Formula	Symmetry	Functional	Remark	Energy of mixing ΔE$_{mix}$ (reference states: In$_3$Ga$_2$N$_5$ and In$_3$Al$_2$N$_5$, both in space group Cm) [meV atom⁻¹]
ordered In$_{0.6}$Al$_{0.2}$Ga$_{0.2}$N	Cm	DFT-r2SCAN	doubtful: it includes the strain energy of another functional's geometry	0.810